rev-vdW-DF2 run on one Fe atom on suspended single-layer 1H-TaS2 with one O substituting for S on the upper side, at the site where it settles coming from above finished: Bader charge of Fe = 0.77 e, shortest Fe-O distance = 1.90 Å, shortest Fe-S distance = 2.19 Å, shortest Fe-Ta distance = 2.70 Å
HSE06 on r²SCAN+rVV10 geometries run on Ge-doped m-Hf0.5Zr0.5O2 (P21/c), 6.25 cat% Ge, +2% biaxial strain relative to the polar phase's (111) plane, lowest-energy orientation for this phase, one Hf15Zr15Ge2O64 SQS cell (remark: not checked against measurements) finished: energy relative to the polar Pca21 film = 6.8 meV per formula unit
rev-vdW-DF2//PBE0-D3(BJ) run on gas-phase reaction Al(N(CH3)2)Cl2 → AlHCl2 + CH3NCH2 (remark: not checked against measurements) finished: reaction enthalpy at 298 K = 171.2 kJ/mol
r²SCAN+rVV10 run on NH2/NH3-terminated AlN(0001), with NH2 on 3/4 and NH3 on 1/4 of the topmost Al atoms, full inhibitor layer of butylphosphonic acid (bound by BuPO3H2 → PC4H10O3* + H*), 4.0 molecules per nm² in a 1.00 nm² surface cell (remark: this method missed its lab check on layers' densities and losses; the polar slab has an unscreened field; this layer may not form) finished: mean reaction energy per molecule = -1.64 eV, reaction energy of putting back the most weakly held molecule = -1.98 eV
harmonic transition-state theory on RPBE//rev-vdW-DF2 run on surface reaction CH3C_ads → CH3_ads + C_ads at the Al-terminated (110) surface of Al3Ta finished: log10 of the forward rate constant in s⁻¹ (200 °C) = -7.7, log10 of the forward rate constant in s⁻¹ (300 °C) = -4.1, log10 of the forward rate constant in s⁻¹ (400 °C) = -1.5
r²SCAN+rVV10 run on P-doped amorphous SiO2 (PSG) with eight Si atoms for every P atom (simulation cell Si32P4O74), reaction Si-O + HBr → Si-Br + H-O of one molecule with one Si-O bond, a single 1.63 Å bond, picked for its low product energy, between the attacked Si (bound to 4 O) and the leaving O (bound to 2 Si, bond angle 137°) (remark: this method missed its lab check on reaction energies; the glass is a bond-switching model) finished: reaction energy (from the free gas and the empty glass, negative if favourable) = -0.17 eV
rev-vdW-DF2 run on reaction Co(Cp)* + H* → Co* + CpH* on Co(0001) (remark: this method puts whole depositions too far uphill) finished: reaction energy (each species adsorbed separately) = 0.70 eV
RPBE//rev-vdW-DF2 run on RhCl(ads) → Rh(ads) + Cl(ads) on O-covered Rh(211) (7.5 O atoms/nm²), in-plane cell area 1.07 nm² (remark: the layer rearranges into a higher form than its reference, and a lower one may exist; the barrier may be far too high, as the path may not begin at the reactant's lowest pose; the surface itself rearranges) finished: activation barrier from the adsorbed reactant = 0.68 eV
PBE0-D3(BJ)//ωB97X-D3(BJ) run on gaseous Mo(HCOO)Cl3 (remark: the singlet is spin-contaminated, so the true gap may be twice this) finished: energy of the singlet relative to the triplet = 36.9 kJ/mol
B2GP-PLYP-D3(BJ)//ωB97X-D3(BJ) run on gaseous InEt2Cl, name: chlorodiethylindium (remark: not checked against measurements) finished: vertical ionization energy = 9.05 eV, adiabatic ionization energy = 8.27 eV, adiabatic electron affinity = 0.82 eV, anion vertical detachment energy = 1.71 eV
DD-RSH-CAM run on cubic BAs [F-43m], Sb on B's site finished: zero phonon line (hole capture at charge +1) = 0.93 eV, relaxation energy (hole capture at charge +1) = 0.08 eV, mean phonon energy (hole capture at charge +1) = 45 meV, lower bound on the Huang Rhys factor (hole capture at charge +1) = 1.7, classical barrier to nonradiative capture (hole capture at charge +1) = 2.32 eV, emission peak if radiative (hole capture at charge +1) = 0.85 eV
DD-PBE0 run on hydrogen interstitial (H_i) in a-In-Ga-Zn-O with In:Ga:Zn = 3:2:1, mean value over samples (remark: a learned potential made the glass; the activation energy is too high, to judge by measurements) finished: long-range migration barrier from the deepest site (charge +1) = 1.26 eV
TASK on r²SCAN+rVV10 geometries run on tantalum-doped 2H-WSe2 (P63/mmc) at a doping level of 3.2×10²⁰ atoms/cm³ (2% W-site substitution), layered bulk crystal, periodic neutral dopants, pristine r2SCAN+rVV10 cell, no SOC (remark: not checked against measurements) finished: shift of the valence band edge on doping (aligned at the host's cores) = 0.049 eV, spectral weight kept by the valence band edge = 96 %, share of the valence band edge on Ta = 2.6 %, shift of the conduction band edge on doping (aligned at the host's cores) = 0.017 eV, spectral weight kept by the conduction band edge = 99 %, share of the conduction band edge on Ta = 0.3 %
r²SCAN ΔSCF on r²SCAN+rVV10 geometries run on bare Si(100), with buckled dimers (p(2×2)), C atom (in C6H15O3Si; bonded to 3 H and C; one of 3 alike) of reacted Si(OEt)4 (split into C6H15O3Si (on Si) and C2H5O (on Si)), coverage 0.85 per nm² (remark: not checked against measurements; other products may be lower) finished: core-level C 1s binding-energy shift (relative to C bonded to 3 H and C in gaseous Si(OEt)4) = -0.21 eV, initial-state part of the C 1s shift (relative to C bonded to 3 H and C in gaseous Si(OEt)4) = 1.50 eV, final-state (screening) part of the C 1s shift (relative to C bonded to 3 H and C in gaseous Si(OEt)4) = -1.71 eV
CCSD(T)//ωB97X-D3(BJ) run on gas-phase dissociative electron attachment e⁻ + TaCl2(NMe2) → TaCl2⁻ + NMe2 (remark: not checked against measurements; a ground state's spin is unsure) finished: thermochemical threshold energy at 0 K = 2.48 eV
LAK on r²SCAN geometries run on a-GaZnO (Ga:Zn = 1:5), Zn atom (bonded to 4 O; 3.47 Å from the defect) at an O vacancy (charge +2; the missing O was bonded to 1 Ga and 3 Zn; nearest metals Zn at 2.1 Å, Zn at 2.2 Å, Zn at 2.3 Å, Ga at 2.4 Å and Zn at 3.5 Å) (remark: such values missed their lab check; a learned potential made the glass; includes a lasting rearrangement of the glass) finished: quadrupole coupling C_Q of ⁶⁷Zn = 22.5 MHz